| formula | space group | functional | result |
|---|---|---|---|
| HoNiPb5 | Pm | r²SCAN | ρ 11.02 g/cm3; ΔE vs. competing phases 30 meV per atom; electronic DOS g(E$_F$) 0.51 per eV per atom |
| CoTiW2S6 | Pmmn | r2SCAN+rVV10 | max. atomic moment 1.75 μ_B; magnetization 0.00 T; magnitude of the spin polarization at the Fermi level 0.00 %; E(lowest non-FM order) − E(FM) -72 meV per magnetic atom |
| triclinic LaMo$_3$O$_{12}$Sr$_3$ | P-1 | r2SCAN+U | net magnetic moment μ 0.00 Bohr magnetons per atom |
| orthorhombic IrRe(101) surface | Pmma | r²SCAN | workfunction 4.80 eV |